First-principles data

With DFT-r2SCAN, we obtain for PaMnSi (Pnma) a magnetization M of 0.00 μB/atom.